Relaxed structures from a DFT study of atomic Cl adsorbed on Ru/Si-terminated CsCl-type RuSi(110) precovered with 12.3 O per nm²

They can include metastable forms and reference structures, such as a clean host or a free molecule. Learned potentials proposed many of the starting structures, and made any amorphous part.

A slab (ClO12Ru32Si32), relaxed in rev-vdW-DF2 with the first 32 atoms held:
77
Lattice="10.1525 0 0 -3.3842 9.5719 0 0 0 22.5" pbc="T T F"
Ru 0.846 1.196 6
Si 3.384 1.196 6
Ru 5.922 1.196 6
Si 8.46 1.196 6
Si 0 3.59 6
Ru 2.538 3.59 6
Si 5.076 3.59 6
Ru 7.614 3.59 6
Ru -0.846 5.982 6
Si 1.692 5.982 6
Ru 4.23 5.982 6
Si 6.768 5.982 6
Si -1.692 8.375 6
Ru 0.846 8.375 6
Si 3.384 8.375 6
Ru 5.922 8.375 6
Si 0 0 8.072
Ru 2.538 0 8.072
Si 5.076 0 8.072
Ru 7.614 0 8.072
Ru -0.846 2.393 8.072
Si 1.692 2.393 8.072
Ru 4.23 2.393 8.072
Si 6.768 2.393 8.072
Si -1.692 4.786 8.072
Ru 0.846 4.786 8.072
Si 3.384 4.786 8.072
Ru 5.922 4.786 8.072
Ru -2.538 7.179 8.072
Si 0 7.179 8.072
Ru 2.538 7.179 8.072
Si 5.076 7.179 8.072
Ru 0.819 1.186 10.007
Ru 2.514 3.571 10.011
Ru 4.202 5.962 10.007
Ru 5.899 8.361 10.015
Ru 5.904 1.15 10.095
Si 8.513 1.208 10.111
Ru 7.604 3.535 10.089
Si 0.049 3.596 10.106
Si 5.12 3.681 10.145
Ru -0.849 5.918 10.086
Si 1.744 5.997 10.109
Ru 0.838 8.328 10.082
Si 3.425 8.387 10.097
Si -1.661 8.453 10.106
Si 3.441 1.279 10.16
Si 6.83 6.051 10.174
Ru 2.577 0.177 12.034
Ru 5.963 4.975 12.044
Ru 7.719 0.096 12.101
Ru -0.712 2.487 12.107
Ru 4.283 2.647 12.063
Ru 0.964 4.88 12.097
Ru 2.669 7.281 12.094
Ru -2.465 7.462 12.078
Si 7.205 3.114 12.638
Si -1.276 5.527 12.645
Si 5.485 0.75 12.663
Si 0.452 7.895 12.679
O 4.283 7.893 13.129
O 9.306 0.754 13.17
O 0.904 3.131 13.172
O 2.561 5.535 13.183
Si 2.253 2.176 13.376
Si 5.751 7.141 13.519
O 6.406 1.933 13.585
O 8.095 4.314 13.568
O -0.366 6.702 13.599
O 1.315 9.121 13.6
Si -2.967 9.288 13.608
O 5.059 5.612 14.083
O 1.561 0.841 14.232
O 3.365 3.254 14.175
Si 3.556 4.914 14.319
O 6.383 8.223 14.677
Cl 2.976 5.408 16.198

A slab (ClO12Ru32Si32), relaxed in rev-vdW-DF2 with the first 32 atoms held:
77
Lattice="10.1525 0 0 -3.3842 9.5719 0 0 0 22.5" pbc="T T F"
Ru 0.846 1.196 6
Si 3.384 1.196 6
Ru 5.922 1.196 6
Si 8.46 1.196 6
Si 0 3.59 6
Ru 2.538 3.59 6
Si 5.076 3.59 6
Ru 7.614 3.59 6
Ru -0.846 5.982 6
Si 1.692 5.982 6
Ru 4.23 5.982 6
Si 6.768 5.982 6
Si -1.692 8.375 6
Ru 0.846 8.375 6
Si 3.384 8.375 6
Ru 5.922 8.375 6
Si 0 0 8.072
Ru 2.538 0 8.072
Si 5.076 0 8.072
Ru 7.614 0 8.072
Ru -0.846 2.393 8.072
Si 1.692 2.393 8.072
Ru 4.23 2.393 8.072
Si 6.768 2.393 8.072
Si -1.692 4.786 8.072
Ru 0.846 4.786 8.072
Si 3.384 4.786 8.072
Ru 5.922 4.786 8.072
Ru -2.538 7.179 8.072
Si 0 7.179 8.072
Ru 2.538 7.179 8.072
Si 5.076 7.179 8.072
Ru 0.852 1.224 10.017
Ru 2.549 3.623 10.007
Ru 4.239 6.013 10.009
Ru 5.924 8.403 10.01
Si 8.469 1.144 10.11
Ru 5.972 1.224 10.09
Si 0.003 3.548 10.098
Si 5.006 3.516 10.143
Ru 7.652 3.624 10.096
Si 1.697 5.93 10.107
Ru -0.802 6.006 10.081
Si -1.759 8.323 10.108
Si 3.394 8.327 10.105
Ru 0.907 8.401 10.086
Si 3.341 1.115 10.175
Si 6.709 5.905 10.158
Ru 4.068 2.292 12.045
Ru 7.469 7.07 12.036
Ru 9.251 2.266 12.101
Ru 0.801 4.628 12.097
Ru 5.691 4.658 12.057
Ru 2.491 7.034 12.098
Ru -1.085 9.404 12.08
Ru 4.187 9.414 12.106
Si 6.237 1.744 12.636
Si 1.138 8.933 12.642
Si 7.881 4.152 12.653
Si -0.508 6.516 12.671
O 0.756 2.904 13.131
O 9.163 0.548 13.165
O 2.406 5.313 13.189
O 4.118 7.679 13.172
Si 5.472 6.73 13.377
Si 1.954 1.769 13.518
O 5.402 0.503 13.566
O 7.088 2.887 13.584
O -1.426 5.318 13.583
O 0.328 7.689 13.599
Si -2.977 9.271 13.608
O 3.167 2.931 14.083
O 4.828 5.315 14.17
O 6.489 7.827 14.242
Si 3.329 4.58 14.321
O 1.146 0.813 14.675
Cl 2.68 4.961 16.204

A slab (ClO12Ru32Si32), relaxed in rev-vdW-DF2 with the first 32 atoms held:
77
Lattice="10.1525 0 0 -3.3842 9.5719 0 0 0 22.5" pbc="T T F"
Ru 0.846 1.196 6
Si 3.384 1.196 6
Ru 5.922 1.196 6
Si 8.46 1.196 6
Si 0 3.59 6
Ru 2.538 3.59 6
Si 5.076 3.59 6
Ru 7.614 3.59 6
Ru -0.846 5.982 6
Si 1.692 5.982 6
Ru 4.23 5.982 6
Si 6.768 5.982 6
Si -1.692 8.375 6
Ru 0.846 8.375 6
Si 3.384 8.375 6
Ru 5.922 8.375 6
Si 0 0 8.072
Ru 2.538 0 8.072
Si 5.076 0 8.072
Ru 7.614 0 8.072
Ru -0.846 2.393 8.072
Si 1.692 2.393 8.072
Ru 4.23 2.393 8.072
Si 6.768 2.393 8.072
Si -1.692 4.786 8.072
Ru 0.846 4.786 8.072
Si 3.384 4.786 8.072
Ru 5.922 4.786 8.072
Ru -2.538 7.179 8.072
Si 0 7.179 8.072
Ru 2.538 7.179 8.072
Si 5.076 7.179 8.072
Ru 0.854 1.199 10.039
Ru 2.527 3.588 10.009
Ru 7.644 3.626 10.045
Ru -0.811 5.997 10.045
Ru 4.214 5.984 10.021
Ru 0.843 8.346 10.024
Ru 5.904 8.379 10.018
Ru 5.901 1.175 10.071
Si 8.48 1.221 10.131
Si 0.057 3.581 10.1
Si 5.118 3.631 10.139
Si 1.757 5.961 10.109
Si 3.398 8.364 10.134
Si 3.356 1.188 10.221
Si 6.71 5.993 10.178
Si -1.736 8.443 10.174
Ru -0.804 2.47 12.049
Ru 7.601 7.149 12.035
Ru 7.652 0.064 12.054
Ru 4.234 2.544 12.059
Ru 0.866 4.814 12.06
Ru 2.449 7.247 12.094
Ru 5.884 4.736 12.222
Si -0.178 7.04 12.189
Ru -0.653 9.424 12.155
Si 5.419 0.658 12.702
Si 8.248 4.663 12.707
O 9.335 0.671 13.021
O 4.159 7.849 13.036
O 0.861 3.069 13.085
O 2.452 5.49 13.132
Si -2.847 9.308 13.211
Si 2.256 2.208 13.395
O -0.954 5.934 13.415
O 1.17 9.007 13.36
Si 5.382 6.77 13.512
Si 3.845 4.695 13.688
O 6.405 1.434 13.836
O 8.255 3.405 13.869
Si 6.572 3.109 13.964
O 6.6 7.92 13.988
O 1.595 0.781 14.103
O 3.135 3.304 14.376
O 4.497 5.905 14.669
Cl 6.139 3.441 15.951

A slab (O12Ru32Si32), relaxed in rev-vdW-DF2 with the first 32 atoms held:
76
Lattice="10.1525 0 0 -3.3842 9.5719 0 0 0 22.5" pbc="T T F"
Ru 0.846 1.196 6
Si 3.384 1.196 6
Ru 5.922 1.196 6
Si 8.46 1.196 6
Si 0 3.59 6
Ru 2.538 3.59 6
Si 5.076 3.59 6
Ru 7.614 3.59 6
Ru -0.846 5.982 6
Si 1.692 5.982 6
Ru 4.23 5.982 6
Si 6.768 5.982 6
Si -1.692 8.375 6
Ru 0.846 8.375 6
Si 3.384 8.375 6
Ru 5.922 8.375 6
Si 0 0 8.072
Ru 2.538 0 8.072
Si 5.076 0 8.072
Ru 7.614 0 8.072
Ru -0.846 2.393 8.072
Si 1.692 2.393 8.072
Ru 4.23 2.393 8.072
Si 6.768 2.393 8.072
Si -1.692 4.786 8.072
Ru 0.846 4.786 8.072
Si 3.384 4.786 8.072
Ru 5.922 4.786 8.072
Ru -2.538 7.179 8.072
Si 0 7.179 8.072
Ru 2.538 7.179 8.072
Si 5.076 7.179 8.072
Ru 0.842 1.204 10.047
Ru 5.908 1.16 10.045
Ru 2.522 3.593 10.013
Ru 7.636 3.595 10.01
Ru 4.213 5.99 10.02
Ru 0.836 8.341 10.034
Ru 5.905 8.384 10.023
Si 8.481 1.212 10.131
Si 0.03 3.593 10.108
Si 5.094 3.642 10.11
Ru -0.82 5.999 10.067
Si 1.748 5.968 10.103
Si 3.402 8.377 10.142
Si 3.37 1.219 10.227
Si 6.755 6.016 10.165
Si -1.713 8.46 10.172
Ru -2.505 7.199 12.05
Ru 7.629 0.081 12.094
Ru -0.839 2.497 12.101
Ru 4.328 2.557 12.089
Ru 0.855 4.836 12.072
Ru 6 4.78 12.136
Ru 2.465 7.237 12.1
Ru -0.653 9.498 12.15
Si -0.1 7.146 12.232
Si 5.36 0.595 12.822
Si 8.402 4.893 12.846
O 9.336 0.679 13.056
Si 6.932 2.805 13.097
O 0.879 3.063 13.054
O 2.493 5.463 13.095
O 4.17 7.836 13.053
Si -2.831 9.337 13.238
Si 2.308 2.266 13.463
Si 5.431 6.783 13.457
O 1.112 8.965 13.505
O -0.763 6.103 13.571
Si 3.831 4.568 13.66
O 6.483 1.387 13.895
O 8.21 3.575 13.957
O 6.611 7.935 14.004
O 1.615 0.812 14.105
O 3.022 3.363 14.549
O 4.634 5.765 14.554
